## Rb₃SbO₄ (Imm2)
PBEsol+D3 results
hole eff. mass (directional harmonic avg.): 3.479 m₀

## LiLa₂FeO₆ (R3̄)
PBEsol+SOC results
remark: not the ground state; doubtful
hole eff. mass (directional harmonic avg.): 1.390 m₀

## Zn3STe2 (P3m1), +0.5% uniaxial strain along [1-100]
AK13 results
hole eff. mass (directional harmonic avg.): 0.439 m₀

## Al₃AsS₃ (Cm)
PBEsol results
remark: doubtful
hole eff. mass (directional harmonic avg.): 0.592 m₀

## Cd₃Zn₃Se₅Te (P3m1), ε_biax = +1.6% in the (0001) plane, all other strains zero
r2SCAN results
remark: doubtful: two programs disagree under PBEsol
hole eff. mass (directional harmonic avg.): 0.315 m₀

## CsAgS3 (C2/c), -1% biaxial strain in the (001) plane
r2SCAN results
hole eff. mass (directional harmonic avg.): 1.764 m₀
strain energy per atom: 0.546 meV atom⁻¹
mean in-plane stress σ_∥ (positive = tensile): -0.254 GPa

## LiAg₂TaSe₄ (P4̄2m)
PBEsol results
hole eff. mass (directional harmonic avg.): 0.693 m₀
Hill shear modulus: 8.24 GPa
Hill-averaged Young's modulus: 21.44 GPa
elastic stiffness constant C11: 52.66 GPa
elastic stiffness constant C12: 9.58 GPa

## Ga₅Al₃Te₃Se₅ (P3m1), pressurized to 0.5 GPa
LDA results
hole eff. mass (directional harmonic avg.): 0.212 m₀

## ZrPtS4 (P2/m)
LDA results
remark: doubtful
hole eff. mass (directional harmonic avg.): 0.630 m₀

## BiO2 (C2/c), +3% biaxial strain in the (001) plane, other dimensions held
PBEsol results
remark: doubtful
hole eff. mass (directional harmonic avg.): 1.894 m₀

## PbCdS₂ (I4̄2d), keeping the PbZnS₂ lattice
r2SCAN results
remark: doubtful
hole eff. mass (directional harmonic avg.): 0.609 m₀

## BaPd₂S₄ (P2₁/m), biaxially strained by -0.8% in the (001) plane
PBEsol results
remark: doubtful
hole eff. mass (directional harmonic avg.): 1.174 m₀